Computed values

Formula, Case, Method, Remark, "Core-level Hf 4f7/2 binding energy (from the vacuum level of the adsorbate-free surface, calibrated to one measured line) [eV]"
"hydroxylated monoclinic HfO2(-111), with 2.3 terminal OH and 2.3 bridging OH per nm²", "surface Hf atom (bonded to 7 O; 1.5 Å below the adsorbate-free surface's top heavy atom) beside reacted Ta(NtBu)(NEt2)3 (turned into C16H40N4Ta (with H from the slab, on O)), coverage 0.57 per nm²", r2SCAN ΔSCF on r2SCAN+rVV10 geometries, "its lab check passed, but had no case like this; its calibration, in a metal, may not carry over; other products may be lower; less sure for a transition metal in a compound", 21.12